1. MgCdZn<sub>2</sub>O<sub>4</sub> in P3m1, -0.75% biaxial strain in the (0001) plane: GGA-PBEsol strain component in the direction normal to (0001) 0.740 %